{"compound": "α-cristobalite SiO2 (101) with silanol number α_OH = 4.9 nm⁻² (single silanols)", "system": "N atom (in a molecule with no bond to the surface; bonded to 2 H and C; accepting an H bond from O, donating an H bond to O) of intact adsorbed MeNH2, surface coverage 0.61 nm⁻²", "method": "HSE06 ΔSCF on r2SCAN+rVV10 geometries", "remark": "its lab check passed, but had no case like this", "N 1s core-level binding energy (CLBE, from the surface's pre-adsorption vacuum level, aligned to one measured peak) [eV]": 405.59}
{"compound": "bare (0001) β-Si3N4", "system": "N atom (bonded to 2 C and Zr, and to Si of the surface; one of 3 alike) of intact adsorbed Zr(NMe2)4, surface coverage 0.67 nm⁻²", "method": "r2SCAN ΔSCF on r2SCAN+rVV10 geometries", "remark": "its lab check passed, but had no case like this; the surface is metastable, as it has a lower form; partly dissociated, with a bond stretched by over 18%", "N 1s core-level binding energy (CLBE, from the surface's pre-adsorption vacuum level, aligned to one measured peak) [eV]": 404.64, "N 1s CLS relative to the substrate component [eV]": 2.00, "N 1s initial-state shift vs. the substrate line [eV]": 1.81, "N 1s final-state shift vs. the substrate line [eV]": 0.19}